Within DD-RSH-CAM, with the vacuum from r2SCAN, a (112̄0)-oriented surface of N₂SeZr₂ (P3̄m1) (against: water) is found to have an ionisation energy (DD-RSH-CAM) of 4.43 eV and an EA (DD-RSH-CAM) of 3.25 eV.